Q: What does PBE give for Ti<sub>2</sub>SrB<sub>2</sub>O<sub>7</sub> in R32, rhombohedral (+3% [11-20] uniaxial strain)?
A: The max. atomic spin moment m<sub>s</sub> is 0.784 μ_B.

Q: What does r2SCAN give for Hf<sub>2</sub>ScKO<sub>6</sub> in Amm2, orthorhombic?
A: The calculated bandgap is 3.9 eV.